Computed values

monoclinic ordered BeGeAs0.5P1.5 (1 0 0) surface in C2, No. 5, terminated by a half-occupied layer of AsP over BeGe, from the bulk band edges | HSE | valence band maximum below the vacuum level: 5.78 eV